Task: estimate the r2SCAN result for AlB$_3$O$_7$Sr (Cmme) (at 600 K).
Answer: cubic forces at classical thermal displacements percent of harmonic 15, four phonon percent of heat carrying phonons scattering 10 and tunnelling percent of conductivity 18